First-principles data

amorphous SiO₂ with 4.1 OH/nm², reaction [C2H3O2]* + HfCp(OMe)3 → OMe* + [C2H3O2]Hf(C5H5)(OMe)2 (HfCp(OMe)3 = (cyclopentadienyl)trimethoxohafnium) at a full inhibitor layer of acetic acid (bound by AcOH + OH* → C2H3O2* + H2O; 3.4 per nm²), less one molecule per cell,, supercell area 1.45 nm², p_gas = 10 Pa; transition-state theory on HSE06-D3(BJ)//r2SCAN+rVV10 (remark: not checked against measurements; one patch of a glass that a learned potential made; the slab has a lower form; with estimated vibrations); common logarithm of the forward reaction rate coefficient (per second, from the adsorbed state) at 250 °C: 2.3
amorphous Ta₂O₅ with 4.7 OH/nm², reaction MoCl5 → MoCl4* + Cl* at a full inhibitor layer of aniline (bound by aniline + OH* → C6H6N* + H2O; 3.9 per nm²), supercell area 1.27 nm², p_gas = 10 Pa; transition-state theory on HSE06-D3(BJ)//r2SCAN+rVV10 (remark: not checked against measurements; from a constrained structure, not a true saddle; its electronic state is in doubt; one patch of a glass that a learned potential made; the adsorbed precursor is ionized, so this holds only at about one per cell; the constraint may raise the top; the slab has a lower form; with estimated vibrations); common logarithm of the forward reaction rate coefficient (per second, from the adsorbed state) at 400 °C: -2.2
amorphous Si3N4 with 4.3 NH2 and 4.3 NH per nm², reaction [C5HF6O2]* + HfCp(NMe2)3 → NMe2* + [C5HF6O2]Hf(C5H5)(NMe2)2 (HfCp(NMe2)3 = (cyclopentadienyl)tris(dimethylamido)hafnium) at a full inhibitor layer of hexafluoroacetylacetone (enol) (bound by Hhfac + NH2* → C5HO2F6* + NH3; 1.7 per nm²), less one molecule per cell,, 1.16 nm² cell, gas at 10 Pa; transition-state theory on optB88-vdW//r2SCAN+rVV10 (remark: not checked against measurements; a higher saddle may lie on the way; from a constrained structure, not a true saddle; its edge-sharing tetrahedra may be unusually reactive; one patch of a glass that a learned potential made; other bonds change too; the slab has a lower form; with estimated vibrations); common logarithm of the forward reaction rate coefficient (per second, from the adsorbed state) at 250 °C: -12.5
amorphous Al₂O₃ with 7.2 OH/nm², reaction AlMe3 → AlMe2* + Me* (AlMe3 = trimethylaluminium) at a full inhibitor layer of aniline (bound by aniline + OH* → C6H6N* + H2O; 4.5 per nm²), supercell area 1.11 nm², p_gas = 10 Pa; transition-state theory on HSE06-D3(BJ)//r2SCAN+rVV10 (remark: not checked against measurements; from a constrained structure, not a true saddle; one patch of a glass that a learned potential made; the slab has a lower form; with estimated vibrations); common logarithm of the forward reaction rate coefficient (per second, from the adsorbed state) at 250 °C: -5.4
bare W(110), reaction Hf(OtBu)4 → Hf(OtBu)3* + OtBu* (Hf(OtBu)4 = tetrakis(tert-butoxo)hafnium) at a full inhibitor layer of butylphosphonic acid (bound by BuPO3H2 → PC4H10O3* + ½ H2; 5.4 per nm²), 1.48 nm² cell, gas at 10 Pa; transition-state theory on rev-vdW-DF2//r2SCAN+rVV10 (remark: not checked against measurements; a structure isn't fully relaxed; a surface atom is drawn up, over an unknown barrier; from a constrained structure, not a true saddle; the top may be a constrained point on the way into the layer; with estimated vibrations); common logarithm of the forward reaction rate coefficient (per second, from the adsorbed state) at 250 °C: -80.8
amorphous HfO2 with 6.7 OH per nm², reaction O-H* + Hf(NMe2)4 → O-Hf(NMe2)3* + HNMe2 (Hf(NMe2)4 = tetrakis(dimethylamido)hafnium) at a full inhibitor layer of benzenethiol (bound by PhSH + OH* → C6H5S* + H2O; 4.2 per nm²), less one molecule per cell,, 1.19 nm² cell, gas at 10 Pa; transition-state theory on rev-vdW-DF2//r2SCAN+rVV10 (remark: not checked against measurements; a surface atom is drawn up, over an unknown barrier; from a constrained structure, not a true saddle; one patch of a glass that a learned potential made; with estimated vibrations); common logarithm of the forward reaction rate coefficient (per second, from the adsorbed state) at 250 °C: -4.9
amorphous TiO₂ with 4.1 OH/nm², reaction O-H* + HfCl4 → O-HfCl3* + HCl at a full inhibitor layer of butylphosphonic acid (bound by BuPO3H2 + OH* → PC4H10O3* + H2O; 3.4 per nm²), less one molecule per cell,, supercell area 1.46 nm², p_gas = 10 Pa; transition-state theory on ωB97M-V//r2SCAN+rVV10 (remark: not checked against measurements; from a constrained structure, not a true saddle; one patch of a glass that a learned potential made; the products lie above the transition state; the reference layer relaxed to a lower form; with estimated vibrations); common logarithm of the forward reaction rate coefficient (per second, from the adsorbed state) at 250 °C: -7.2
Cu2O(100) with 5.6 bridging OH per nm² (a model of copper's native oxide), reaction O-H* + Hf(NMe2)4 → O-Hf(NMe2)3* + HNMe2 (Hf(NMe2)4 = tetrakis(dimethylamido)hafnium) at a full inhibitor layer of aniline (bound by aniline + OH* → C6H6N* + H2O; 4.2 per nm²), 1.43 nm² cell, gas at 10 Pa; transition-state theory on rev-vdW-DF2//r2SCAN+rVV10 (remark: not checked against measurements; from a constrained structure, not a true saddle; with estimated vibrations); common logarithm of the forward reaction rate coefficient (per second, from the adsorbed state) at 250 °C: -35.8
bare Ru(0001), reaction [C2H5O]* + Hf(MeCp)2Me(OMe) → Me* + [C2H5O]Hf(MeCp)2(OMe) (Hf(MeCp)2Me(OMe) = methoxo(methyl)bis(methylcyclopentadienyl)hafnium) at a full inhibitor layer of ethanol (bound by EtOH → C2H5O* + ½ H2; 5.7 per nm²), less one molecule per cell,, 1.57 nm² cell, gas at 10 Pa; transition-state theory on rev-vdW-DF2//r2SCAN+rVV10 (remark: not checked against measurements; an unconfirmed saddle; with estimated vibrations); common logarithm of the forward reaction rate coefficient (per second, from the adsorbed state) at 250 °C: -3.2
Cu (111), bare, reaction benzotriazole → C6H4N3* + H* (by C-H scission), supercell area 0.88 nm², p_gas = 10 Pa; transition-state theory on optB88-vdW//r2SCAN+rVV10 (remark: r2SCAN+rVV10 missed its lab check on sticking probabilities; with estimated vibrations); common logarithm of the forward reaction rate coefficient (per second, from the adsorbed state) at 250 °C: 2.7
clean TiN(100), reaction C2H5O* + H2 → EtOH + H* at a full inhibitor layer of ethanol (bound by EtOH → C2H5O* + ½ H2; 6.7 per nm²), supercell area 1.78 nm², p_gas = 10 Pa; transition-state theory on rev-vdW-DF2//r2SCAN+rVV10 (remark: r2SCAN+rVV10 missed its lab check on layers' densities and losses; with estimated vibrations); common logarithm of the forward reaction rate coefficient (per second, from the adsorbed state) at 250 °C: 8.5
Mo (110), bare, reaction Mo(cht)(CO)3 → Mo(cht)(CO)2* + CO* (Mo(cht)(CO)3 = tricarbonyl(cycloheptatriene)molybdenum) at a full inhibitor layer of butanal (bound by butanal → C4H7O* + ½ H2; 5.9 per nm²), supercell area 1.54 nm², p_gas = 10 Pa; transition-state theory on optB88-vdW//r2SCAN+rVV10 (remark: not checked against measurements; from a constrained structure, not a true saddle; with estimated vibrations); common logarithm of the forward reaction rate coefficient (per second, from the adsorbed state) at 250 °C: -34.1